[r2SCAN+rVV10] amorphous SiO2 with 4.1 OH per nm², loss peak (mostly the O-H stretch of OH bonded to Hf; the lower in wavenumber of 2 such) in the infrared difference spectrum (after less before, reacting groups only, field normal to the surface, 20 cm-1 line width) of the step O-H* + O-Hf(OH)3* → (O)2Hf(OH)2* + H2O (earlier: HfCl4 binds at O-H and loses Cl as HCl, then H2O replaces the grafted group's Cl with OH, releasing HCl (three times)), 1.5 nm² cell (remark: such values missed their lab check in r2SCAN+rVV10; one small patch, and a learned potential made the glass; the product may have lower forms): ω_harm = 3828 1/cm
[r²SCAN] P in the fcc-Cu Σ9(111)/(-1-15)[1-10] asymmetric tilt GB, solute swapped for a Cu atom 1.6 Å from the plane of the boundary, one per 1.00 nm² of boundary area (remark: this method missed its lab check): dopant or impurity segregation energy, bulk Cu substitutional site as zero (negative if trapped) = -0.36 eV